1. amorphous InGaZnO$_4$ quenched at 270 K/ps, O atom (of a hydroxyl; neighbours Ga at 1.89 Å (which has 5 O), In at 2.27 Å (6 O), Ga at 2.31 Å (5 O); H at 1.002 Å; 1.0 Å from the defect) at interstitial H (charge +1; as a hydroxyl; nearest metals Ga at 2.5 Å, Ga at 2.6 Å, Ga at 2.7 Å, In at 2.8 Å and Zn at 2.8 Å), 1 eV broadening, energies calibrated against the measured ZnO peak: r2SCAN with a full core hole (remark: not checked against measurements; a learned potential made the glass) oxygen K-edge photoabsorption cross section at peak 1 of 2 0.78 Mb, σ$_{peak}$ (O K-edge, 2nd of 2 peaks) 1.30 Mb
2. amorphous In-Zn oxide (In:Zn = 1:5), O atom (neighbours Zn at 1.91 Å (which has 3 O), Zn at 2.07 Å (4 O), Zn at 2.14 Å (4 O), In at 2.14 Å (5 O); 2.35 Å from the defect) at an O vacancy (charge +2; the missing O was bonded to 1 In and 3 Zn; nearest metals Zn at 1.7 Å, Zn at 1.9 Å, Zn at 2.5 Å, In at 2.7 Å and Zn at 3.3 Å), 1 eV broadening, energy scale calibrated to ZnO's measured peak: r2SCAN with half a core hole (remark: not checked against measurements; a learned potential made the glass; includes a lasting rearrangement of the glass) oxygen K-edge photoabsorption cross section at peak 1 of 3 1.17 Mb, σ$_{peak}$ (O K-edge, 2nd of 3 peaks) 1.09 Mb, σ$_{peak}$ (O K-edge XAS, peak 3 of 3) 0.55 Mb
3. amorphous Ga-Zn oxide (Ga:Zn = 5:1), O atom (neighbours Ga at 1.83 Å (which has 5 O), Ga at 1.84 Å (4 O), Zn at 2.11 Å (5 O)), defect-free, quenched sample 3, 1 eV broadening, energy scale calibrated to ZnO's measured peak: r2SCAN with half a core hole (remark: not checked against measurements; a learned potential made the glass) peak photoabsorption cross section in the single-peaked O K-edge spectrum 1.23 Mb
4. amorphous GaZnO_x (Ga/Zn = 2/1), O atom (of a hydroxyl; neighbours Ga at 1.84 Å (which has 4 O), Zn at 2.00 Å (4 O); H at 0.973 Å; 0.97 Å from the defect) at interstitial H (charge +1; as a hydroxyl; nearest metals Ga at 2.5 Å, Zn at 2.6 Å, Ga at 3.2 Å, Zn at 3.3 Å and Ga at 3.3 Å), 1 eV broadening, energies calibrated against the measured ZnO peak: r2SCAN with a full core hole (remark: not checked against measurements; a learned potential made the glass; includes a lasting rearrangement of the glass) peak photoabsorption cross section in the single-peaked O K-edge spectrum 1.55 Mb
5. amorphous GaZnO_x (Ga/Zn = 1/2), O atom (neighbours Ga at 1.82 Å (which has 4 O), Ga at 1.89 Å (4 O), Ga at 1.91 Å (4 O); 2.5 Å from the defect) at an O vacancy (charge +2; the missing O was bonded to 2 Ga and 2 Zn; nearest metals Zn at 2.1 Å, Ga at 2.2 Å, Ga at 2.5 Å, Zn at 2.6 Å and Zn at 3.1 Å), 1 eV broadening, energies calibrated against the measured ZnO peak: r2SCAN with half a core hole (remark: not checked against measurements; a learned potential made the glass; includes a lasting rearrangement of the glass) oxygen K-edge photoabsorption cross section at peak 1 of 2 1.19 Mb, σ$_{peak}$ (O K-edge, 2nd of 2 peaks) 0.71 Mb